First-principles data

MGGAC run on LaPtGe3 [I4mm], uniaxial strain ε = +3% along [001] finished: calculated energy band gap = 0.0 eV
LDA run on AgGaS2 [P3m1] finished: calculated energy band gap = 0.6 eV [lab value: AgGaS2 (chalcopyrite, I-42d): band gap = 2.7 eV (298 K)]